Computed values

[r2SCAN+rVV10] clean (010) face of orthorhombic NiSi (Pnma, shortest axis b), I atom (bonded to 2 Ni of the surface) of reacted HfI4 (split into HfI2 (on Ni and Si), I (on Ni) and I (on Si)), coverage 0.89 × 10¹⁴ cm⁻² (remark: the thin slab distorts; the surface is metastable, as it has a lower form; other products may be lower): closest I–Ni contact distance to the surface = 2.58 Å, longest adsorbate–surface I–Ni bond = 2.64 Å, z − z(top heavy atom of the adsorbate-free surface) = 2.3 Å